Computed values

beta-SeO2 (space group Pmc21, no. 26) / r²SCAN and r²SCAN+rVV10 / low-frequency dielectric constant: 10.1
SmH3 (space group P-3c1) / HSE / S_undoped(300 K): 100 μV K⁻¹ / S_undoped(600 K): 58 μV K⁻¹ / S_undoped(900 K): 42 μV K⁻¹
rhombohedral NbFeMg2O6 (space group R3, no. 146) / r²SCAN+U / root-mean-square displacement of magnesium along the c axis at 298 K: 0.076 Å / rms vibrational amplitude of magnesium in a direction perpendicular to c at 298 K: 0.071 Å / root-mean-square displacement of iron along the c axis at 298 K: 0.067 Å / rms vibrational amplitude of iron in a direction perpendicular to c at 298 K: 0.063 Å / root-mean-square displacement of niobium along the c axis at 298 K: 0.057 Å / rms vibrational amplitude of niobium in a direction perpendicular to c at 298 K: 0.058 Å
BaCe2MnS5 (space group I4/mcm) / r²SCAN and PBEsol+U / low-frequency dielectric constant: 22.4